Calculated properties

PBEsol on r²SCAN geometries gives Ta on Pd's site in amorphous Pd80Si20 (mean over sites) (remark: not checked against measurements; a learned potential made the glass; some hops differ from the host atom's; sites were chosen for an easy hop of the host's atom) an Eb(solute–V_Pd), neighbouring pair, positive for attraction of -0.19 eV.